{"formula": "CaSi2O5", "sg": "P-1", "case": "vanadium substitutional on Si (site 5 of 5), 1 in 8", "xc": "r2SCAN+rVV10", "energy of substitution [eV]": 2.03}
{"formula": "HfS3", "sg": "P21/m", "case": "Co substituting for Hf, 1 in 8", "xc": "LDA+U", "remark": "doubtful: the moment doesn't fit the electron count, so bands are partly filled on this k-mesh", "net spin magnetic moment per cell [μ_B]": 0.813, "highest spin magnetic moment among all atomic sites [μ_B]": 0.124}
{"formula": "(11-20) SnSi3CGe3 surface", "sg": "R3m", "case": "5.7 Å film", "xc": "r2SCAN", "average nearest-neighbour interatomic distance [Å]": 2.231, "extent of the slab's atomic coordinates along the surface normal [Å]": 4.744, "shortest interatomic distance [Å]": 1.777}
{"formula": "LaAuSn", "sg": "P63mc", "case": "(11-20) surface, 7.1 Å film", "xc": "r2SCAN", "E_vac − E_F [eV]": 3.78}
{"formula": "(11-20) RbAuTe surface", "sg": "P63/mmc", "case": "9.4 Å film", "xc": "HSE06", "remark": "doubtful: it includes the strain energy of another functional's geometry", "surface formation energy [J m⁻²]": 0.15}
{"formula": "ordered Zr0.5Ti0.5F3", "sg": "R-3m", "xc": "LDA", "density of states within about 0.4 eV of the Fermi energy [states/eV per atom]": 0.471, "highest spin magnetic moment among all atomic sites [μ_B]": 1.314}
{"formula": "YZrAs", "case": "(100) film, about 8 Å thick (on the ordered crystal's own axes)", "xc": "PBEsol+SOC", "computed bandgap energy [eV]": 0.00}
{"formula": "La4BiTe7", "sg": "P-4m2", "case": "neutral missing La atom (v_La) (next to 9 Te), 24-atom cell", "xc": "v2-sregTM", "density of states within about 0.4 eV of the Fermi energy [states/eV per atom]": 0.392}
{"formula": "SrRh2O6", "sg": "P-31m", "case": "neutral interstitial Sr (Sr_i), 27-atom cell", "xc": "PBEsol+DMFT", "maximum PM-phase persistent d-shell moment [μ_B]": 0.669, "maximum instantaneous local moment of a d shell [μ_B]": 1.587}
{"formula": "Rb3K2LiBi2", "sg": "R-3m", "xc": "rev-vdW-DF2", "C44 [GPa]": 2.33, "ν (Hill average)": 0.296}
{"formula": "Ta5NbRu6", "sg": "C2/m", "case": "neutral Ta vacancy (site 1 of 3), 24-atom cell", "xc": "r2SCAN", "density of states within about 0.4 eV of the Fermi energy [states/eV per atom]": 0.684}
{"formula": "PdCu4", "sg": "I4/m", "xc": "r2SCAN", "formation energy per atom [eV atom⁻¹]": -0.07}
{"formula": "HfTi5In6", "sg": "Immm", "case": "neutral missing In atom (v_In) (next to 2 Hf, 4 In and 6 Ti), 36-atom cell", "xc": "r2SCAN+SOC", "density of states within about 0.4 eV of the Fermi energy [states/eV per atom]": 0.803}
{"formula": "(100) V3Mo3Al surface", "sg": "P-1", "case": "10.2 Å film", "xc": "MACE-MPA-0 (machine-learned potential)", "surface formation energy [J m⁻²]": 2.63}
{"formula": "Cr3B2", "sg": "P4/mbm", "case": "neutral H interstitial (H_i), 30-atom cell, B-rich", "xc": "optB86b-vdW", "remark": "doubtful: it includes the strain energy of another functional's geometry", "E_form [eV]": 0.71}
{"formula": "Co4Ni5", "sg": "I4/mmm", "xc": "SOGGA", "computed bandgap energy [eV]": 0.00}